According to r2SCAN meta-GGA, Ta2MoC3 in C2/m has an average DOS within approximately ±0.4 eV of the Fermi level of 0.385 states/eV per atom.

At the GW (G0W0@PBE) level, monoclinic InAlS3 in Cm (-3% uniaxial strain along [010], other dimensions held) shows a calculated bandgap energy of 1.6 eV.

According to PET-MAD-S 1.6 (machine-learned potential), tetragonal ordered In0.5Ga0.5Te in P4/mmm has a bulk modulus K of 43 GPa.

According to PW91, Y2HfSiO7 in Cm (remark: doubtful: it includes the strain energy of another functional's geometry) has a formation enthalpy of -3.5 eV atom⁻¹.

According to r2SCAN meta-GGA, orthorhombic NbTiO4 in Pmn2_1 has a cell volume per atom of 11 A^3/atom.

According to DFT (PBEsol), rhombohedral B2NP in R3m has a bulk modulus K of 223 GPa.

At the PW91 level, Sr2RuNbO6 in P4/mmm (+1% uniaxial strain along [110]) (remark: doubtful) shows a spin polarization P close to the Fermi level of -48.37 %.

At the r2SCAN meta-GGA level, kyanite (Al2SiO5) in P-1 shows an electron effective mass of 0.42 m_e.

According to DFT (PBEsol), V6PbGe in P-6m2 has a calculated bandgap energy of 0.0 eV.

According to DFT (PBEsol), Y3ScGa2N6 in Pmmm has a cell volume per atom of 13 A^3/atom.

At the DFT (PBEsol) level, monoclinic Ti3IrSi4 in Pm (+0.5% biaxial strain in the (001) plane) shows an average DOS within approximately ±0.2 eV of the Fermi level of 0.555 states/eV per atom, a strain energy of 0.473 meV per atom and an avg. in-plane stress (+ = tension) of 1.230 GPa.

According to PET-MAD-S 1.6 (machine-learned potential), orthorhombic V2O in C222 has a cell volume per atom of 11 A^3/atom.